1. RuCu8Al3 intermetallic in No. 156, neutral vacant aluminum site (Va_Al) (next to 13 Cu and 1 Ru), 48-atom supercell, elemental reference states: r2SCAN+SOC (remark: doubtful: it includes the strain energy of another functional's geometry) defect formation energy 2.10 eV
2. La3Al3Si (lanthanum aluminum silicide) in No. 44, (010) slab, 8.8 Å thick: HSE06 (remark: doubtful: it includes the strain energy of another functional's geometry) surface energy 1.19 J/m2